Simulation summary

vdW-DF2 gives NbV3S12 (P1) (remark: doubtful: it includes the strain energy of another functional's geometry) a mixing energy relative to NbS3 and VS3 in the P-1 structure of 11.13 meV/atom.
rev-vdW-DF2 predicts that NbVS6 (P-1) has a mixing energy relative to NbS3 and VS3 in the P-1 structure of -1.060 meV/atom.